Computed values

LDA run on Al2MgSe4 spinel finished: calculated direct band gap = 1.946 eV